First-principles data

With PBEsol with Hubbard-I f levels, we obtain for Sm$_3$YS$_4$ [Pm$\bar{3}$m, #221] a theoretical gap in the Hubbard-I limit, where it is zero or a 4f level sets it of 0.00 eV.